First-principles data

- In(101)/baddeleyite-type HfO2(−111) stack: r²SCAN+rVV10 (remark: this method failed a lab check: a work of adhesion's change between two substrates) interfacial work of separation 0.580 J m⁻², adhesion work (no more than twice the surface energy of the metal) 0.584 J m⁻², equilibrium contact angle 82.5 degrees
- SrN2O6(111) grown on InSe(0001) (P-6m2): r²SCAN+rVV10 interfacial work of separation 0.168 J m⁻², minimum atom–atom distance between film and substrate 3.21 angstrom, interface dipole Δ -0.00861 eV
- CsF(100)/TiO2(100) (P42/mnm) stack: r²SCAN+rVV10 with HSE06 band edges valence band offset E_v(CsF) − E_v(TiO2) 1.04 eV, conduction band offset E_c(CsF) − E_c(TiO2) 5.01 eV
- Ta3AlC2(0001) grown on Ru2Si(001): r²SCAN+rVV10 interfacial work of separation 5.33 J m⁻², minimum atom–atom distance between film and substrate 2.49 angstrom, Φ(Ta3AlC2) − Φ(Ru2Si) 0.359 eV
- Zn4MgSe5 [P3m1]: HSE06 with spin-orbit coupling where it matters, at 300 K m*_DOS,e (HSE06) 0.15 m₀
- 1L-WSeS/1L-MoTeSe: HSE06 with r²SCAN's spin-orbit shift calculated band gap of MoTeSe 1.59 eV, calculated band gap of WSeS 1.90 eV
- Im-3m Na(110) on R-3m KErTe2(0001), fit 2: r²SCAN+rVV10 minimum atom–atom distance between film and substrate 3.01 angstrom, interface dipole Δ 1.75 eV
- MgSe2(100)/SrTiO3(100) stack: r²SCAN+rVV10 with HSE06 band edges valence band offset E_v(MgSe2) − E_v(SrTiO3) 2.14 eV, conduction band offset E_c(MgSe2) − E_c(SrTiO3) 1.47 eV